Calculated properties

B3LYP-D4/C-PCM run on the first intermediate in the aqueous cleavage of the B-N bond of B(OH)2-NHBH2 (a cluster model of boron nitride) by water, 3 further explicit waters, in pure water, associative path; at this point: adduct (remark: a structure keeps a stray imaginary mode) finished: B(central)–N(leaving) bond length = 1.516 Å